InF⁺ + I + 2e⁻ channel in electron ionization of gaseous InFI
functional: B2GP-PLYP-D3(BJ)//ωB97X-D3(BJ)
remark: not checked against measurements
thermochemical threshold energy at 0 K: 10.80 eV